compound & space group & theory & remark & ΔH_mix relative to NbMnNiAl (F-43m) and NbMnNiGa (F-43m) [meV atom⁻¹] \\
\hline
cubic ordered NbMnNiAl0.25Ga0.75 & P-43m, No. 215 & DFT-HSE06 & doubtful: it includes the strain energy of another functional's geometry & -0.282 \\